Relaxed structures from a DFT study of the ligand transfer F* + NbCl5 → Cl* + NbFCl4, which hands Cl to the added Zr atom (originally bonded to 6 F) on β-ZrF4(100) with one added ZrF4 unit

They can include metastable forms and reference structures, such as a clean host or a free molecule. Learned potentials proposed many of the starting structures, and made any amorphous part.

A slab (Cl5F132NbZr33), relaxed in r2SCAN+rVV10 with the first 54 atoms held:
171
Lattice="12.5928 0 0 3.1541 12.1914 0 0 0 32.5" pbc="T T F"
F 8.293 0.229 6.013
F 3.203 1.425 6
F 3.574 6.325 6.014
F 11.076 7.521 6
F 10.513 4.226 6.604
F 6.764 6.041 6.618
F 5.794 10.322 6.604
F 14.638 12.137 6.617
F 1.495 4.386 6.896
F 9.369 10.482 6.896
F 5.878 0.895 7.079
F 13.751 6.991 7.079
F 4.005 3.724 7.285
F 11.879 9.819 7.285
Zr 4.113 1.719 7.613
Zr 2.83 5.574 7.57
Zr 11.987 7.815 7.613
Zr 10.704 11.67 7.57
F 10.845 2.102 8.087
F 6.126 8.197 8.088
F 8.74 5.354 8.188
F 4.021 11.45 8.188
F 11.486 5.972 8.32
F 6.767 12.068 8.32
F 4.787 5.819 8.4
F 12.66 11.915 8.4
Zr 11.532 0.152 8.48
Zr 10.416 4.125 8.471
Zr 6.812 6.248 8.48
Zr 5.697 10.221 8.471
F 7.436 0.999 9.049
F 2.662 2.151 9
F 2.717 7.094 9.049
F 10.536 8.247 9.001
F 0.376 1.393 9.327
F 5.309 2.244 9.284
F 8.855 3.015 9.265
F 12.305 3.808 9.312
F 6.688 4.335 9.289
F 8.249 7.488 9.327
F 13.182 8.34 9.285
F 4.135 9.111 9.265
F 7.586 9.904 9.312
F 14.561 10.431 9.289
F 2.225 4.56 9.396
F 10.1 10.656 9.396
F 10.72 0.757 10.428
Zr 7.088 2.545 10.386
Zr 1.327 2.974 10.4
F 10.132 5.055 10.414
F 6.001 6.853 10.428
Zr 2.369 8.641 10.386
Zr 9.201 9.069 10.4
F 5.413 11.15 10.414
F 14.062 7.058 11.434
F 9.708 7.299 11.449
F 11.02 9.427 11.412
F 6.194 0.979 11.456
F 1.841 1.195 11.456
F 8.64 1.628 11.485
F 3.094 3.36 11.497
F 5.617 3.498 11.548
F 8.034 4.033 11.466
F 3.925 7.74 11.509
F 3.321 10.141 11.473
F 8.67 10.732 11.541
F 12.289 2.457 11.564
F 13.408 4.639 11.555
F 7.55 8.555 11.557
F 13.518 9.579 11.572
Zr 9.381 5.385 12.332
F 7.486 6.174 12.32
F 12.231 0.099 12.35
Zr 10.61 1.468 12.364
F 10.3 3.484 12.365
Zr 5.89 7.56 12.372
F 5.583 9.597 12.42
Zr 4.671 11.488 12.35
F 5.085 5.702 12.809
F 11.388 5.681 12.775
F 6.678 11.811 12.767
F 13.007 11.781 12.773
F 10.596 11.337 12.963
Zr 12.149 9.926 13.118
F 4.634 1.794 13.191
Zr 4.304 3.809 13.176
F 2.682 5.178 13.209
Zr 13.392 5.991 13.178
F 12.447 7.893 13.188
Zr 8.695 12.09 13.172
F 2.217 7.443 13.847
F 9.36 6.736 13.935
F 10.438 9.034 13.863
F 1.499 0.614 13.992
F 9.288 1.797 13.966
F 2.634 2.796 13.995
F 6.27 3.62 14.039
F 13.059 4.021 14.032
F 8.661 4.332 14.014
F 4.631 7.945 14.042
F 7.129 7.909 14.047
F 8.356 10.207 14.039
F 6.912 1.202 14.08
F 11.798 1.847 14.083
F 3.868 10.408 14.064
F 13.98 9.764 14.155
Zr 0.976 2.309 15.135
Zr 7.856 2.751 15.148
F 4.191 4.472 15.12
F 12.854 6.255 15.114
Zr 8.889 8.398 15.097
Zr 3.051 8.8 15.112
F 11.865 10.872 15.058
F 4.869 0.22 15.153
F 10.73 7.634 15.848
F 9.632 3.151 16.127
F 3.542 6.945 16.104
F 0.182 0.688 16.227
F 2.636 1.421 16.243
F 1.919 3.826 16.225
F 14.032 8.193 16.223
F 7.329 9.197 16.227
F 8.29 0.948 16.258
F 6.114 2.293 16.291
F 9.722 9.958 16.257
F 7.476 4.362 16.424
F 8.34 6.898 16.405
F 4.667 9.2 16.436
F 15.06 10.404 16.448
F 12.174 3.088 16.494
Zr 3.351 5.118 17.049
Zr 11.194 11.192 16.991
Zr 4.544 1.194 17.055
Zr 12.374 7.249 17.145
F 12.167 9.41 17.059
F 5.42 5.491 17.154
F 11.459 5.435 17.328
F 6.852 11.495 17.292
F 6.297 0.003 17.434
F 4.054 3.179 17.436
F 14.071 5.938 17.359
F 13.089 11.765 17.658
Zr 6.07 9.694 17.891
Zr 15.169 11.821 17.904
Zr 10.72 3.484 17.987
Zr 7.323 5.8 17.96
F 6.29 7.623 17.969
F 4.519 11.259 18.022
F 9.175 4.88 18.231
F 10.562 7.814 18.297
F 11.78 1.532 18.464
F 9.341 2.307 18.611
F 7.94 9.654 18.773
F 10.651 10.367 18.802
F 4.493 1.151 18.934
F 3.484 5.33 18.909
F 13.028 7.676 18.862
F 8.394 7.083 19.253
F 6.704 4.829 19.441
F 5.255 9.34 19.549
F 11.591 3.975 19.586
F 14.944 10.997 19.573
Zr 9.577 8.742 19.834
F 10.845 8.018 21.002
F 9.514 10.488 20.996
Cl 6.734 11.488 21.272
Cl 7.8 8.395 21.713
Nb 8.345 10.682 22.738
Cl 6.022 0.557 23.153
Cl 10.102 9.597 23.756
Cl 6.895 10.36 24.437

A slab (Cl5F132NbZr33), relaxed in r2SCAN+rVV10 with the first 54 atoms held:
171
Lattice="12.5928 0 0 3.1541 12.1914 0 0 0 32.5" pbc="T T F"
F 8.293 0.229 6.013
F 3.203 1.425 6
F 3.574 6.325 6.014
F 11.076 7.521 6
F 10.513 4.226 6.604
F 6.764 6.041 6.618
F 5.794 10.322 6.604
F 14.638 12.137 6.617
F 1.495 4.386 6.896
F 9.369 10.482 6.896
F 5.878 0.895 7.079
F 13.751 6.991 7.079
F 4.005 3.724 7.285
F 11.879 9.819 7.285
Zr 4.113 1.719 7.613
Zr 2.83 5.574 7.57
Zr 11.987 7.815 7.613
Zr 10.704 11.67 7.57
F 10.845 2.102 8.087
F 6.126 8.197 8.088
F 8.74 5.354 8.188
F 4.021 11.45 8.188
F 11.486 5.972 8.32
F 6.767 12.068 8.32
F 4.787 5.819 8.4
F 12.66 11.915 8.4
Zr 11.532 0.152 8.48
Zr 10.416 4.125 8.471
Zr 6.812 6.248 8.48
Zr 5.697 10.221 8.471
F 7.436 0.999 9.049
F 2.662 2.151 9
F 2.717 7.094 9.049
F 10.536 8.247 9.001
F 0.376 1.393 9.327
F 5.309 2.244 9.284
F 8.855 3.015 9.265
F 12.305 3.808 9.312
F 6.688 4.335 9.289
F 8.249 7.488 9.327
F 13.182 8.34 9.285
F 4.135 9.111 9.265
F 7.586 9.904 9.312
F 14.561 10.431 9.289
F 2.225 4.56 9.396
F 10.1 10.656 9.396
F 10.72 0.757 10.428
Zr 7.088 2.545 10.386
Zr 1.327 2.974 10.4
F 10.132 5.055 10.414
F 6.001 6.853 10.428
Zr 2.369 8.641 10.386
Zr 9.201 9.069 10.4
F 5.413 11.15 10.414
F 14.062 7.058 11.434
F 9.709 7.3 11.449
F 11.022 9.428 11.411
F 6.192 0.98 11.457
F 1.842 1.195 11.456
F 8.64 1.626 11.485
F 3.096 3.36 11.495
F 5.617 3.497 11.55
F 8.035 4.031 11.465
F 3.925 7.74 11.509
F 3.322 10.14 11.473
F 8.671 10.733 11.54
F 12.289 2.457 11.565
F 13.409 4.638 11.555
F 7.55 8.556 11.556
F 13.518 9.579 11.572
F 12.231 0.099 12.349
Zr 9.381 5.385 12.331
F 7.487 6.173 12.315
Zr 10.61 1.467 12.364
F 10.301 3.483 12.365
Zr 5.89 7.56 12.372
F 5.583 9.597 12.42
Zr 4.672 11.488 12.351
F 5.086 5.702 12.81
F 11.389 5.682 12.774
F 6.678 11.812 12.768
F 13.008 11.781 12.774
F 10.597 11.339 12.964
Zr 12.149 9.926 13.117
F 4.631 1.794 13.197
Zr 4.303 3.809 13.176
F 2.682 5.181 13.207
Zr 13.392 5.992 13.178
F 12.446 7.893 13.189
Zr 8.696 12.09 13.173
F 2.217 7.444 13.848
F 9.36 6.733 13.934
F 10.435 9.034 13.857
F 1.498 0.613 13.993
F 9.289 1.797 13.967
F 2.625 2.8 13.987
F 6.268 3.624 14.041
F 13.054 4.023 14.034
F 8.662 4.331 14.012
F 4.632 7.946 14.043
F 7.13 7.904 14.043
F 8.355 10.206 14.034
F 6.912 1.208 14.075
F 11.798 1.843 14.086
F 3.867 10.408 14.064
F 13.979 9.762 14.156
Zr 0.976 2.31 15.135
Zr 7.854 2.753 15.148
F 4.184 4.465 15.122
F 12.86 6.255 15.116
Zr 8.889 8.398 15.093
Zr 3.05 8.8 15.113
F 11.865 10.87 15.058
F 4.881 0.218 15.156
F 10.738 7.637 15.837
F 9.63 3.147 16.128
F 3.539 6.943 16.103
F 0.199 0.687 16.24
F 2.647 1.429 16.23
F 1.915 3.828 16.229
F 14.033 8.196 16.231
F 7.321 9.201 16.206
F 8.285 0.944 16.256
F 6.115 2.295 16.296
F 9.722 9.961 16.251
F 7.481 4.368 16.418
F 8.344 6.905 16.407
F 4.659 9.203 16.44
F 15.055 10.411 16.442
F 12.17 3.084 16.495
Zr 11.192 11.192 16.989
Zr 4.544 1.195 17.056
Zr 3.349 5.118 17.052
F 5.416 5.481 17.15
Zr 12.37 7.248 17.143
F 12.167 9.412 17.062
F 11.456 5.436 17.321
F 6.84 11.497 17.273
F 6.297 0.002 17.446
F 4.051 3.177 17.445
F 14.069 5.944 17.368
F 13.086 11.766 17.659
F 6.269 7.621 17.938
Zr 6.083 9.691 17.883
Zr 15.168 11.818 17.907
Zr 10.716 3.488 17.989
Zr 7.319 5.802 17.961
F 4.514 11.235 18.043
F 9.176 4.89 18.231
F 10.543 7.821 18.277
F 11.77 1.526 18.465
F 9.336 2.315 18.617
F 7.985 9.656 18.71
F 10.65 10.357 18.805
F 4.464 1.133 18.934
F 3.484 5.339 18.911
F 12.997 7.675 18.873
F 8.343 7.093 19.254
F 6.696 4.806 19.423
F 11.607 3.971 19.579
F 5.344 9.344 19.579
F 14.929 10.985 19.571
Zr 9.577 8.732 19.831
F 10.578 7.648 20.981
F 7.951 8.694 21.177
Cl 6.785 11.449 21.318
Cl 9.941 10.644 21.534
Nb 7.783 9.982 22.815
Cl 5.828 9.052 23.457
Cl 9.118 8.424 23.858
Cl 8.133 11.58 24.375

A slab (Cl5F132NbZr33), relaxed in r2SCAN+rVV10 with the first 54 atoms held:
171
Lattice="12.5928 0 0 3.1541 12.1914 0 0 0 32.5" pbc="T T F"
F 8.293 0.229 6.013
F 3.203 1.425 6
F 3.574 6.325 6.014
F 11.076 7.521 6
F 10.513 4.226 6.604
F 6.764 6.041 6.618
F 5.794 10.322 6.604
F 14.638 12.137 6.618
F 1.495 4.386 6.896
F 9.369 10.482 6.896
F 5.878 0.895 7.079
F 13.751 6.991 7.079
F 4.005 3.724 7.285
F 11.879 9.819 7.285
Zr 4.113 1.719 7.613
Zr 2.83 5.574 7.57
Zr 11.987 7.815 7.613
Zr 10.704 11.67 7.57
F 10.845 2.102 8.087
F 6.126 8.197 8.088
F 8.74 5.354 8.188
F 4.021 11.45 8.188
F 11.486 5.972 8.32
F 6.767 12.068 8.32
F 4.787 5.819 8.4
F 12.66 11.915 8.4
Zr 11.532 0.152 8.48
Zr 10.416 4.125 8.471
Zr 6.812 6.248 8.48
Zr 5.697 10.221 8.471
F 7.436 0.999 9.049
F 2.662 2.151 9
F 2.717 7.094 9.049
F 10.536 8.247 9.001
F 0.376 1.393 9.327
F 5.309 2.244 9.284
F 8.855 3.015 9.265
F 12.305 3.808 9.312
F 6.688 4.335 9.289
F 8.249 7.488 9.327
F 13.182 8.34 9.285
F 4.135 9.111 9.265
F 7.586 9.904 9.312
F 14.561 10.431 9.289
F 2.225 4.56 9.396
F 10.1 10.656 9.396
F 10.72 0.757 10.428
Zr 7.088 2.545 10.386
Zr 1.327 2.974 10.4
F 10.132 5.055 10.414
F 6.001 6.853 10.428
Zr 2.369 8.641 10.386
Zr 9.201 9.069 10.4
F 5.413 11.15 10.414
F 6.237 0.95 11.438
F 8.047 4.05 11.432
F 11.008 9.461 11.431
F 1.819 1.181 11.456
F 8.652 1.646 11.49
F 3.097 3.293 11.486
F 13.355 4.652 11.516
F 14.053 7.085 11.47
F 9.725 7.304 11.465
F 3.914 7.733 11.506
F 13.48 9.585 11.53
F 3.305 10.143 11.474
F 8.694 10.743 11.543
F 12.277 2.454 11.567
F 5.654 3.481 11.594
F 7.564 8.563 11.563
Zr 9.382 5.386 12.33
F 7.504 6.194 12.303
F 12.219 0.092 12.376
Zr 10.613 1.466 12.377
F 10.304 3.498 12.415
Zr 5.881 7.557 12.365
F 5.572 9.577 12.373
Zr 4.666 11.483 12.353
F 5.113 5.686 12.746
F 11.386 5.695 12.803
F 6.67 11.772 12.784
F 12.987 11.779 12.791
F 2.675 5.157 12.978
F 4.595 1.776 13.086
Zr 12.171 9.902 13.126
F 10.598 11.326 13.121
Zr 8.693 12.105 13.147
Zr 4.281 3.822 13.172
Zr 13.402 5.966 13.185
F 12.486 7.881 13.255
F 10.419 8.971 13.815
F 8.511 4.302 13.949
F 1.512 0.665 13.989
F 6.885 1.282 14.043
F 9.286 1.803 13.97
F 13.139 3.979 13.988
F 9.34 6.679 13.991
F 2.24 7.296 13.985
F 4.613 7.927 14.037
F 7.125 7.907 14.044
F 14.105 9.723 13.992
F 8.362 10.222 14.031
F 11.801 1.835 14.108
F 3.947 10.423 14.052
F 2.749 2.835 14.166
F 6.073 3.604 14.239
F 4.035 4.912 14.97
F 4.858 0.271 15.112
Zr 8.878 8.414 15.066
Zr 3.06 8.831 15.136
F 12.008 10.626 15.138
Zr 0.969 2.282 15.194
Zr 7.851 2.754 15.164
F 12.82 6.168 15.16
F 10.807 7.623 15.838
F 9.606 3.207 16.082
F 13.882 8.252 16.102
F 8.413 0.811 16.177
F 1.837 3.88 16.241
F 7.332 9.284 16.152
F 9.787 9.907 16.226
F 0.186 0.684 16.331
F 2.587 1.384 16.333
F 3.529 7.123 16.324
F 15.064 10.484 16.298
F 12.13 3.106 16.444
F 7.443 4.471 16.383
F 4.728 9.286 16.354
F 6.367 2.217 16.472
F 8.373 7.011 16.473
F 4.212 3.196 16.73
Zr 3.328 5.118 16.948
Zr 4.592 1.222 17.003
Zr 11.231 11.146 17.021
Zr 12.363 7.215 17.098
F 11.527 5.399 17.327
F 5.323 5.471 17.339
F 12.173 9.322 17.329
F 14.117 6.068 17.395
F 6.945 11.546 17.419
F 9.47 12.163 17.354
F 13.075 11.639 17.843
F 6.209 7.645 17.888
Zr 6.115 9.724 17.854
Zr 10.64 3.492 17.971
Zr 7.306 5.841 17.972
F 4.561 11.216 17.957
Zr 15.189 11.791 17.992
F 11.419 1.537 18.234
F 9.202 5.037 18.163
F 10.685 7.671 18.348
F 9.092 2.516 18.556
F 8.044 9.52 18.612
F 3.202 4.46 18.711
Cl 14.993 9.295 18.847
F 10.491 10.43 18.78
F 4.527 1.483 18.858
F 12.998 7.297 19.157
F 8.238 7.144 19.318
F 6.769 4.83 19.457
F 11.532 3.927 19.579
F 5.598 9.506 19.656
Zr 9.598 8.697 19.838
F 15.469 11.992 19.843
Cl 3.234 6.701 20.46
Nb 14 8.018 20.823
Cl 12.185 9.591 20.802
F 10.097 7.399 21.122
F 8.983 9.929 21.13
Cl 12.923 6.547 22.125
Cl 2.43 9.348 22.324

A slab (ClF131Zr33), relaxed in r2SCAN+rVV10 with the first 54 atoms held:
165
Lattice="12.5928 0 0 3.1541 12.1914 0 0 0 32.5" pbc="T T F"
F 8.293 0.229 6.013
F 3.203 1.425 6
F 3.574 6.325 6.014
F 11.076 7.521 6
F 10.513 4.226 6.604
F 6.764 6.041 6.618
F 5.794 10.322 6.604
F 14.638 12.137 6.618
F 1.495 4.386 6.896
F 9.369 10.482 6.896
F 5.878 0.895 7.079
F 13.751 6.991 7.079
F 4.005 3.724 7.285
F 11.879 9.819 7.285
Zr 4.113 1.719 7.613
Zr 2.83 5.574 7.57
Zr 11.987 7.815 7.613
Zr 10.704 11.67 7.57
F 10.845 2.102 8.087
F 6.126 8.197 8.088
F 8.74 5.354 8.188
F 4.021 11.45 8.188
F 11.486 5.972 8.32
F 6.767 12.068 8.32
F 4.787 5.819 8.4
F 12.66 11.915 8.4
Zr 11.532 0.152 8.48
Zr 10.416 4.125 8.471
Zr 6.812 6.248 8.48
Zr 5.697 10.221 8.471
F 7.436 0.999 9.049
F 2.662 2.151 9
F 2.717 7.094 9.049
F 10.536 8.247 9.001
F 0.376 1.393 9.327
F 5.309 2.244 9.284
F 8.855 3.015 9.265
F 12.305 3.808 9.312
F 6.688 4.335 9.289
F 8.249 7.488 9.327
F 13.182 8.34 9.285
F 4.135 9.111 9.265
F 7.586 9.904 9.312
F 14.561 10.431 9.289
F 2.225 4.56 9.396
F 10.1 10.656 9.396
F 10.72 0.757 10.428
Zr 7.088 2.545 10.386
Zr 1.327 2.974 10.4
F 10.132 5.055 10.414
F 6.001 6.853 10.428
Zr 2.369 8.641 10.386
Zr 9.201 9.069 10.4
F 5.413 11.15 10.414
F 14.054 7.056 11.428
F 11.031 9.438 11.398
F 6.187 0.98 11.452
F 1.844 1.196 11.456
F 8.639 1.622 11.486
F 3.099 3.365 11.492
F 8.04 4.024 11.467
F 9.712 7.304 11.457
F 3.922 7.736 11.509
F 7.547 8.557 11.549
F 3.323 10.138 11.475
F 8.677 10.73 11.544
F 12.289 2.455 11.566
F 5.621 3.497 11.556
F 13.41 4.636 11.556
F 13.52 9.577 11.575
F 12.232 0.097 12.347
Zr 9.381 5.384 12.331
F 7.49 6.168 12.294
Zr 10.609 1.465 12.367
F 10.303 3.483 12.368
Zr 5.889 7.559 12.368
F 5.585 9.597 12.42
Zr 4.673 11.487 12.351
F 5.088 5.703 12.818
F 11.389 5.683 12.775
F 6.681 11.815 12.767
F 13.008 11.78 12.782
F 10.601 11.35 12.972
Zr 12.143 9.923 13.115
F 4.627 1.797 13.2
Zr 4.301 3.81 13.178
F 2.685 5.185 13.212
Zr 13.393 5.993 13.172
F 12.437 7.893 13.195
Zr 8.699 12.097 13.172
F 2.216 7.456 13.829
F 10.398 9.037 13.805
F 9.35 6.715 13.95
F 1.5 0.61 13.993
F 9.292 1.8 13.973
F 2.616 2.803 13.973
F 13.051 4.022 14.036
F 8.657 4.326 14.011
F 7.143 7.883 14.019
F 4.638 7.952 14.047
F 8.347 10.221 14.038
F 6.916 1.233 14.057
F 11.8 1.834 14.088
F 6.263 3.634 14.056
F 13.974 9.764 14.149
F 3.872 10.406 14.069
Zr 0.978 2.309 15.133
F 4.181 4.442 15.132
F 12.881 6.252 15.111
Zr 8.888 8.403 15.082
Zr 3.044 8.798 15.11
F 11.848 10.834 15.073
F 4.918 0.234 15.164
Zr 7.852 2.758 15.152
F 10.771 7.669 15.771
F 9.626 3.141 16.132
F 3.518 6.914 16.069
F 7.25 9.184 16.113
F 8.272 0.921 16.241
F 2.676 1.435 16.21
F 1.919 3.811 16.241
F 14.025 8.207 16.229
F 0.23 0.687 16.253
F 6.133 2.304 16.323
F 9.705 9.96 16.259
F 7.499 4.392 16.431
F 15.036 10.432 16.414
F 12.166 3.067 16.492
F 8.364 6.957 16.465
F 4.612 9.158 16.489
Zr 11.183 11.184 17.006
Zr 4.549 1.197 17.064
Zr 3.352 5.113 17.054
F 5.431 5.496 17.145
Zr 12.362 7.231 17.125
F 12.149 9.413 17.11
F 6.843 11.488 17.212
F 11.452 5.406 17.255
F 14.072 5.927 17.362
F 6.299 0.002 17.483
F 4.065 3.177 17.474
F 13.073 11.773 17.657
Zr 6.114 9.699 17.849
Zr 15.162 11.809 17.898
Zr 10.714 3.494 17.984
Zr 7.321 5.815 17.981
F 6.256 7.624 18.005
F 4.502 11.206 18.034
F 10.542 7.727 18.189
F 9.189 4.938 18.25
F 11.734 1.516 18.46
F 8.077 9.554 18.472
F 9.309 2.358 18.622
F 4.388 1.073 18.934
F 3.507 5.37 18.907
F 12.997 7.648 18.852
F 10.649 10.369 18.879
F 6.703 4.801 19.428
F 8.317 7.107 19.407
F 14.901 10.932 19.536
F 11.629 3.993 19.554
F 5.656 9.569 19.666
Zr 9.596 8.716 19.765
F 10.835 7.884 20.899
Cl 8.559 9.947 21.474
